Formula & Space group & Theory & Electron effective mass [m_e] \\
\hline
Al$_{7}$N$_{2}$P$_{3}$As$_{2}$ & Imm2 & DFT-PBEsol & 0.19 \\
Mg$_{5}$ZnO$_{6}$ & P31m & GLLB-SC & 0.42 \\